Calculations on the band of the antisymmetric C-H stretch of CH3 bonded to Si (4 modes per cell) at the reacting site after the step O-H* + SiMe2(NMe2)2 → O-SiMe2(NMe2)* + HNMe2 on alpha-cristobalite SiO2 (101) surface carrying 4.9 × 10¹⁴ single silanols/cm² (1.6 nm² supercell) with r2SCAN+rVV10 (remark: not checked against measurements; the product may have lower forms) yield an IR intensity per cell with the field normal to the surface of 8.7 km/mol.
Calculations on 2D NbOCl2 (monolayer, NbOI2 prototype) (at +2% strain along the metal-oxygen chain axis with the other axis held, in a form with the cell's two metals shifted opposite ways, on the polar form's lattice) with r2SCAN+rVV10 (remark: not checked against measurements) yield an E_tot − E_tot(polar) of 17.26 meV per 8-atom cell.
Calculations on the first transition state in the aqueous cleavage of the Si-N bond of Si(OH)2-NH in the ring Si(OH)2NH(SiH2NH) (a cluster model of silicon nitride) by water (helped by H3PO4) (3 further explicit waters, etchant at 1 mol/L, associative path; at this point: Si-O forms) with ωB97M-V/SMD//B3LYP-D4 yield a Wiberg bond index (WBI) for the Si-N bond to the departing group of 0.77, a partial charge on the central Si from IAO population analysis of 1.86 e, an IAO charge on the leaving N of -1.19 e and a Wiberg index for the partially formed Si-O bond of 0.04.
Calculations on NaPd3Si2 (space group Imm2, no. 44) (r²SCAN meta-GGA geometry, axes labelled b, a, c from longest to shortest) with LAK yield a resistivity–mean free path product for transport along a, constant-λ approximation of 34.8 ×10⁻¹⁶ Ω m², a resistivity–mean free path product for transport along b, constant-λ approximation of 27.8 ×10⁻¹⁶ Ω m², a ρλ along the c axis at constant λ of 32.1 ×10⁻¹⁶ Ω m² and a resistivity-mean free path product ρλ in the constant-λ approximation (from the orientationally averaged conductivity) of 31.3 ×10⁻¹⁶ Ω m².
With PBEsol ΔSCF on r2SCAN geometries, we obtain for a H–Al defect pair (H_i–Al_Zr) in ordered Hf0.5Zr0.5O2 (space group Pc, no. 7) (polar orthorhombic phase, Hf and Zr in alternate (001) planes, charge -2, atom: O with 1 Al at 2.00 Å, 2 Hf at 2.10 to 2.24 Å and 1 Zr at 2.39 Å, 2.0 Å from the defect) (remark: such values missed their lab check) an O 1s BE shift referenced to the same crystallographic site in the pristine host of -0.53 eV and an O 1s core-level binding energy shift relative to the average over O sites in the perfect crystal of -0.31 eV.
Calculations on wz-GaN with a cation-site Gd concentration of 33.3% (fully relaxed, single Ga32Gd16N48 SQS) with LDA (remark: not checked against measurements) yield a thickness coupling coefficient kt² of 8.6 %.
Calculations on the band of the bend of OH bonded to two Hf (mixed with the Hf-O stretch of OH bonded to two Hf; the 3rd highest in wavenumber of 3 such; one mode per cell) at the reacting site before the step O-HfCl3* + H2O → O-HfCl2(OH)* + HCl (earlier: HfCl4 binds at O-H and loses Cl as HCl) on hydroxylated m-HfO2(-111) surface (OH coverage: 2.3 nm⁻² terminal, 2.3 nm⁻² bridging) (1.3 nm² supercell) with r2SCAN+rVV10 (remark: not checked against measurements) yield an IR intensity per cell with the field normal to the surface of 19 km/mol.
With ωB97M-V/SMD//B3LYP-D4, we obtain for the NH3-aided aqueous reaction of water with the SiO2 model cluster Si(OSiH3)2(OH)-OSiH3 that breaks the Si–O bond (with 3 extra explicit water molecules and 1 M etchant, via an associative route) (remark: this method missed its lab check; the change with temperature is unreliable) a Gibbs free energy barrier at 80 °C (largest rise from the reactants or any preceding minimum) of 71.0 kJ mol⁻¹ and a log10 k (Eyring, per bond, k in s⁻¹, 80 °C, 1 M etchant) of 2.4.
Calculations on an H atom (neighbours In at 1.80 Å (which has 4 O), Zn at 1.93 Å (4 O); nearest O at 2.69 and 2.73 Å) at an O vacancy holding one H (charge -1; as H on metal; the missing O was bonded to 2 In and 2 Zn; nearest metals In at 2.0 Å, Zn at 2.0 Å, In at 2.5 Å, Zn at 2.8 Å and Ga at 3.6 Å) in InGaZnO4 (amorphous) with r2SCAN (remark: such values missed their lab check, which had only other elements; a learned potential made the glass; it may ionize in a larger cell; metals trap two of the electrons, and in HSE06 such forms are almost never as stable as charge +1) yield a quadrupolar coupling C_Q(²H) of 0.047 MHz and a quadrupole asymmetry parameter η of 0.38.
With a mean-field microkinetic model on optB88-vdW//rev-vdW-DF2 (worse than guessing on published processes), we obtain for thermal ALD of Ir on Ir(111) from Ir(cod)Cp, then CH3OH (doses: 10 Pa for 2 s then 100 Pa for 10 s, with 5 s purges, cod: 1,5-cyclooctadiene) (remark: this model missed its lab check; the model has no sink for the precursor's carbon, so any that stays limits growth; no growth of Ir, with solid C favoured; that may be false, as this functional puts deposition too far uphill) a net Ir GPC at 100 °C of 0.00 atoms/nm², a net Ir GPC at 200 °C of 0.00 atoms/nm², a net Ir GPC at 300 °C of 0.00 atoms/nm² and a net Ir GPC at 400 °C of 0.00 atoms/nm².
With r2SCAN+rVV10//rev-vdW-DF2, we obtain for Al(CH2CHCH2)(CH3)* → Al(CH2CHCH2)* + CH3* on Al/Ir-terminated IrAl(110) (remark: the same calculation in rev-vdW-DF2 missed its lab check; the saddle has no imaginary mode on a rigid slab) an ETS − EIS, with the adsorbed reactant as initial state of 1.06 eV.
With PBEsol, we obtain for perovskite BaTiO3 ((001) film clamped to the lattice of SrMoO3, space group Cm) (remark: not checked against measurements) a lowest zone-centre optical mode frequency (20-atom cell, LO–TO splitting neglected) of 102 cm^-1 and a max. optical phonon freq. at Γ (20-atom cell, no NAC) of 772 cm^-1.
With scalar-relativistic r2SCAN, we obtain for a single gas-phase pair of neutral Zn and Te atoms (lowest unrestricted SCF solution located) an expectation value of S² at a separation of 1.3 Å of 0.00, an expectation value of S² at a separation of 1.4 Å of 0.00, an expectation value of S² at a separation of 1.5 Å of 0.00, an expectation value of S² at a separation of 1.6 Å of 0.00, an expectation value of S² at a separation of 1.8 Å of 0.00 and an expectation value of S² at a separation of 2 Å of 0.00.
Calculations on an inhibitor layer of aniline (bound by aniline + OH* → C6H6N* + H2O) on amorphous Al2O3 with 7.2 OH per nm² (1.11 nm² cell) with optB88-vdW//r2SCAN+rVV10 (remark: r2SCAN+rVV10 missed its lab check on layers' densities and losses; one patch of a glass that a learned potential made; the full layer is unfavourable at 200 °C and 100 Pa; the slab has a lower form) yield a saturation density of molecules, until sites are exhausted or further molecules bind over 0.6 eV more weakly than the first of 4.5 molecules per nm².
With RPBE on rescaled r2SCAN geometries, we obtain for a freestanding [100]-oriented nanowire, 0.95 nm in diameter, of AlPt (space group P2_13, no. 198) (24 atoms per unit cell, composition Al12Pt12, T = 300 K, transport along the wire axis) (remark: not checked against measurements; very sensitive to the Fermi level) a ballistic conductance Gb of 2.94 G₀, a ballistic Landauer conductance per cross-sectional area G/A of 0.311 ×10¹⁵ S/m², a conductance per unit cross section relative to bulk in the ballistic limit of 1.34 and an electrical conductivity normalized to the bulk value for the same constant relaxation time of 0.596.
Calculations on the gas-phase oxygen transfer Rh(acac) + N2O → RhO(acac) + N2 (acac: acetylacetonate) with transition-state theory with Eckart tunneling on PW6B95-D3(BJ)//ωB97X-D3(BJ) (remark: the same calculation in ωB97M-V missed its lab check on rates; a ground state's spin is unsure) yield a log₁₀ of the second-order rate constant (cm³ molecule⁻¹ s⁻¹) in the infinite-pressure limit at 100 °C of -19.4, a log₁₀ of the second-order rate constant (cm³ molecule⁻¹ s⁻¹) in the infinite-pressure limit at 200 °C of -18.3, a log₁₀ of the second-order rate constant (cm³ molecule⁻¹ s⁻¹) in the infinite-pressure limit at 300 °C of -17.5 and a log₁₀ of the second-order rate constant (cm³ molecule⁻¹ s⁻¹) in the infinite-pressure limit at 400 °C of -16.9.